Computed values

Y3LuZr2P6 in Amm2
functional: r2SCAN meta-GGA
average distance from Lu to its 6 nearest neighbors: 2.758 Å